Computed values

[r²SCAN+rVV10 with HSE06 band edges] MgCd4S5 (I-4), S self-interstitial (S_{i}), at the allowed chemical potentials that minimize its formation energy: formation energy with Fermi level in mid gap = 1.48 eV
[r²SCAN] Mg2Au3Zn (100) surface (P4/mmm), terminated by a half-occupied layer of Mg2Zn, with 3 Au beneath: tensile surface stress averaged over directions = 1.4 N/m
[r²SCAN] HoAu3Al7 (0001) surface (R-3c), terminated by a half-occupied layer of Ho, with 3 Al beneath: outer atoms move out from slab middle (Ho) = -0.22 Å
[r²SCAN] EuAl3(BO3)4 (110) surface (C2), O-terminated, with O, B and EuO beneath, from the bulk band edges: electron affinity = 6.7 eV
[r²SCAN] CuIn0.25Ga0.75Se2 (I-42d), random alloy: mean nearest neighbour distances (In–Se) = 2.60 Å, mean nearest neighbour distances (Ga–Se) = 2.44 Å
[r²SCAN] α-Al2O3 (R-3c), La-Si pair (LaAl–SiAl) (remark: some electrons of La_Al–Si_Al(-3) may be the host's own): metastable transition level above valence band (-2/-3) = 6.71 eV
[HSE] HfO2 (Pca21), Ta-Zr pair (TaHf–ZrHf) (remark: some electrons of Ta_Hf(-3) may be the host's own): binding energy (positive if they attract) (Ta_Hf(-3) + Zr_Hf(0) → Ta_Hf–Zr_Hf(-3)) = 0.16 eV
[r²SCAN] bixbyite In2O3 (Ia-3), substitutional Mg impurity at the In site (MgIn) (remark: the host may rearrange around Mg_In(+1)): transition level above valence band (+1/0) = -0.05 eV